Computed values

1. CuBe₃ (Fm3̄m): r2SCAN+rVV10 calculated band gap 0.00 eV
2. Cs₂TeI₆ (Fm3̄m): G0W0 with spin-orbit coupling calculated band gap 2.02 eV [expt.: optical gap = 1.59 eV (approximate, UV-visible diffuse reflectance)]
3. chalcopyrite CdSiAs2 (I-42d), start: r²SCAN: GW (G0W0@r2SCAN) calculated band gap 1.58 eV [expt.: band gap = 1.6 eV]
4. TlNbO3 (R-3): r2SCAN+U+rVV10 calculated band gap 2.58 eV
5. ZrTiN₂ (Fd3̄m): r2SCAN calculated band gap 0.00 eV
6. Zn₂InGe₂As₅ (C222₁): HSE06 calculated band gap 0.92 eV
7. PbCeThO₆ (Imm2): r2SCAN+rVV10 calculated band gap 1.00 eV
8. RbF2 (I4/mmm): DD-r2SCANH with spin-orbit coupling calculated band gap 4.36 eV
9. V3AsN (Cmcm): PBE calculated band gap 0.00 eV [expt.: band gap = 0 eV (filled Re3B type, a metal, no gap)]
10. NH4Li2Be2F7 (Pnma): HSE06 calculated band gap 9.78 eV
11. MoTeO₅ (Ima2): r2SCAN+rVV10 calculated band gap 2.87 eV
12. Cr₂Se₂BrCl (Pmm2): r2SCAN+rVV10 calculated band gap 0.55 eV